Ti/W interface with (0001)_hcp ∥ (110)_bcc, layers bottom-up, 14:15 surface cells, max. strain 1%, close-packed directions parallel by LDA + Landauer transport (remark: the same calculation in r2SCAN missed its lab check; an idealized interface; may not be converged; its magnetic state is unsure) -> resistance–area product (RA) 2.68 fΩ m², mean probability of electron backscattering into the lower Ti for incidence from that side 64.4 %, average electron reflection coefficient, incident from the top W 72.5 %, Landauer conductance per unit cross-sectional area 0.2556 ×10¹⁵ S/m²
Σ21 (111) twist grain boundary in fluorite NiSi2 by PBEsol + Landauer transport (remark: the same calculation in r2SCAN missed its lab check on pure metals' clean boundaries) -> resistance–area product (RA) 3.19 fΩ m², mean electron reflection probability 66.1 %, Landauer conductance per unit cross-sectional area 0.2074 ×10¹⁵ S/m²
Σ15 (5-12)[11-2] symmetric tilt grain boundary in bcc Nb by LAK + Landauer transport (remark: the same calculation in r2SCAN missed its lab check) -> resistance–area product (RA) 0.607 fΩ m², mean electron reflection probability 53.3 %, Landauer conductance per unit cross-sectional area 0.8789 ×10¹⁵ S/m²
asymmetric Σ3 [1-10] tilt grain boundary with (771)/(113) boundary planes in fcc Cu by r2SCAN + Landauer transport (remark: this method missed its lab check) -> resistance–area product (RA) 0.0963 fΩ m², R̄ (incident from (771) grain) 11.3 %, R̄ (incident from (113) grain) 8.63 %, Landauer conductance per unit cross-sectional area 1.037 ×10¹⁵ S/m²
Σ25 (430)[001] symmetric tilt grain boundary in CsCl-type RhAl by r2SCAN + Landauer transport (remark: this method missed its lab check on pure metals' clean boundaries) -> resistance–area product (RA) 2.01 fΩ m², mean electron reflection probability 45.7 %, Landauer conductance per unit cross-sectional area 0.2279 ×10¹⁵ S/m²
Σ9 (221)[1-10] symmetric tilt grain boundary in bcc Ta by LAK + Landauer transport (remark: the same calculation in r2SCAN missed its lab check) -> resistance–area product (RA) 1.18 fΩ m², mean electron reflection probability 65.9 %, Landauer conductance per unit cross-sectional area 0.5575 ×10¹⁵ S/m²
θ-CuAl2 grain boundary (asymmetric, 69°, planes (-7 -1 -4)/(-1 -2 3)) by r2SCAN + Landauer transport (remark: this method missed its lab check on pure metals' clean boundaries; a lower structure may exist) -> resistance–area product (RA) 0.847 fΩ m², R̄ (incident from (-7 -1 -4) grain) 43.7 %, R̄ (incident from (-1 -2 3) grain) 46.4 %, Landauer conductance per unit cross-sectional area 0.5323 ×10¹⁵ S/m²
MnP-type NiSi(010) / 4 atomic planes of hcp Ti(0001) / bcc W(110) junction, bottom layer first, near-coincidence cell with 3, 12 and 13 surface unit cells, strain no more than 2.9%, twist angles between neighbouring crystals' close-packed directions θ_1 = 13°, θ_2 = 0° by r2SCAN + Landauer transport (remark: this method missed its lab check on sharp joins of pure metals; an idealized interface) -> resistance–area product (RA) 4.78 fΩ m², average reflected fraction of electrons incident from the lower NiSi crystal 73.1 %, average electron reflection coefficient, incident from the top W 81.2 %, Landauer conductance per unit cross-sectional area 0.1612 ×10¹⁵ S/m²
the bcc Mo(110) / 7.2 Cl atoms per nm² / hcp Ru(0001) junction, listed from the bottom up, matched at 14:15 surface cells, strained by up to 1.4%, each crystal's close-packed rows turned from the last one's by 11° by PBEsol + Landauer transport (remark: the same calculation in r2SCAN missed its lab check on sharp joins of pure metals; an idealized interface; a lower structure may exist) -> resistance–area product (RA) 1.52 fΩ m², mean probability of electron backscattering into the lower Mo for incidence from that side 63.2 %, average electron reflection coefficient, incident from the top Ru 72.9 %, Landauer conductance per unit cross-sectional area 0.4491 ×10¹⁵ S/m²
metal-to-metal interface of fcc Rh(111) with an interfacial O dose of 28.4 × 10¹⁴ at/cm², written from bottom to top, close-packed rows parallel, upper lead a twin of the lower by PBEsol + Landauer transport (remark: the same calculation in r2SCAN missed its lab check on sharp joins of pure metals; an idealized interface) -> resistance–area product (RA) 3.15 fΩ m², mean electron reflection probability 87.2 %, Landauer conductance per unit cross-sectional area 0.2768 ×10¹⁵ S/m²
the Σ27 (115)[1-10] symmetric tilt grain boundary in fcc Ir by PBEsol + spin-orbit coupling + Landauer transport (remark: the same calculation in r2SCAN missed its lab check) -> resistance–area product (RA) 0.636 fΩ m², mean electron reflection probability 55.3 %, Landauer conductance per unit cross-sectional area 0.8695 ×10¹⁵ S/m²
bcc-W(110)/rs-TiN(111)/bcc-W(110) with an N-terminated, 7-atomic-layer TiN film, ordered bottom → top, 10:9:10 lateral supercell, strained ≤1.3%, close-packed directions in parallel by r2SCAN + Landauer transport (remark: this method missed its lab check on sharp joins of pure metals; an idealized interface) -> resistance–area product (RA) 2.41 fΩ m², mean electron reflection probability 66.2 %, Landauer conductance per unit cross-sectional area 0.2750 ×10¹⁵ S/m²